Computed values

crystal & space group & case & method & remark & result & measured \\
\hline
Zr6C2PN & R3 & - & PET-OMAD-S (machine-learned potential) & - & atomic volume 15.9 Å3/atom & - \\
ZnSiS3 & R3m & sheet, 1 layer & PBE+D3(BJ) & - & electronic DOS in a window of about ±0.2 eV centered on the Fermi energy 0.244 states/eV per atom & - \\
Hf2CN & R-3m & - & DFT-LDA & - & E_form -1.73 eV/atom & - \\
Ba2HfZrO6 & P4/mmm & N substituting for O (next to 1 Hf and 1 Zr), 16.7% N & GGA-PBEsol & - & lattice parameter a 4.169 Å; length of lattice vector c 8.520 Å; avg. dopant–NN distance (2 neighbors) 2.158 Å; relative change in volume per atom 1.933 % & - \\
trigonal Cd2MgTe3 & P3m1 & As substituting for Te (next to 4 Cd), on 1 of 12 sublattice sites & HSE & doubtful: a missing or small moment may come from starting with too little spin, or none & total spin magnetic moment of the cell 0.000 μB; largest single-site spin moment (m_max) 0.000 μB & - \\
rhombohedral BiGeSbSe4 & R3m & two-dimensional crystal, 1 layer thick & rev-vdW-DF2 & - & average nearest-neighbor distance ⟨d_NN⟩ 2.806 Å; distance between the outermost atomic planes 10.61 Å; lattice parameter a 4.028 Å & - \\
MoSTe & P-3m1 & neutral Mo vacancy (next to 6 S), 36-atom cell & PBE+D3(BJ) & - & average nearest-neighbor outward relaxation at the defect site 0.203 Å; maximum host-atom displacement Δr_max 0.418 Å & - \\
orthorhombic ordered Ge0.5Si0.5O2 & Pmn21 & (100) slab, film 5.6 angstroms in thickness & GGA-PBE & doubtful: it includes the strain energy of another functional's geometry & surface energy σ 0.91 J/m^2 & - \\
rhombohedral GeSb2Se4 & R3m & two-dimensional crystal, 2-layer-thick film & DFT-LDA & doubtful & E_vac − E_F 5.74 eV & - \\
rhombohedral ordered Cd0.2Zn0.8S & R3m & (11-20) slab, film 7.7 angstroms in thickness & DFT-LDA & - & valence band maximum below the vacuum level 6.39 eV & - \\
monoclinic Ba2F8FeNi & Cm & - & GGA-PBEsol & - & E_form -2.85 eV/atom & - \\
orthorhombic GeNiTi & Pnma & - & GGA-PBEsol & - & E_form -0.75 eV/atom & - \\
Zr6CN5 & Cmmm & O substituting for N (site 3 of 3), 20% O & r²SCAN & - & lattice parameter a 4.599 Å; unit cell dimension b 13.87 Å; length of lattice vector c 4.601 Å; avg. dopant–NN distance (6 neighbors) 2.328 Å; relative change in volume per atom -0.065 % & - \\
tetragonal Ga4Sr & I4/mmm & - & GGA-PBEsol & - & electronic DOS in a window of about ±0.2 eV centered on the Fermi energy 0.212 states/eV per atom & - \\
monoclinic GeN2OSi & P21 & neutral missing Si atom, 30-atom supercell, referenced to the pure elements & GGA-PBEsol & - & E_form 13.12 eV & - \\
TiSi & Cmmm & (010) surface, 6.2 Å film & GGA-PBEsol & - & surface energy σ 1.34 J/m^2 & - \\
low-temperature covellite (CuS) & - & (001) slab, film 13.7 angstroms in thickness & GGA-PBE & - & E_vac − E_F 3.77 eV & - \\
orthorhombic ordered Sc0.5Al0.5N & Pmmn & - & LAK & doubtful: it includes the strain energy of another functional's geometry & E_form -1.62 eV/atom & - \\
trigonal ordered AlAs0.5P0.5 & P3m1 & neutral interstitial Li, supercell of 36 atoms & mBJ & - & calculated widest DOS gap near the Fermi level E_F 2.317 eV; calculated occupied-unoccupied gap 0.000 eV & - \\
rhombohedral ordered Cd0.5Zn0.5S & R3m & (11-20) slab, film 8.0 angstroms in thickness & PBE+D3(BJ) & - & E_vac − E_CBM 4.08 eV & - \\
Hf2AsO2Br & P21 & - & GGA-PBE & - & E_form -2.13 eV/atom & - \\
rhombohedral ordered Ga0.5Al0.5P & R3m & (11-20) slab, film 5.8 angstroms in thickness & GGA-PBE & - & E_vac − E_CBM 5.03 eV & - \\
monoclinic AlCu & C2/m & - & PET-OMat-S (machine-learned potential) & doubtful: it relaxed to a cell whose proportions differ from the given one's by over 8% & E_form -0.16 eV/atom & AlCu (η2, C2/m): formation enthalpy -39.9 kJ/mol \\
monoclinic ordered ZnSi0.5Ge0.5N2 & Pc & - & GGA-PBEsol & - & average distance d_avg from Si to the 4 nearest atoms 1.761 Å & - \\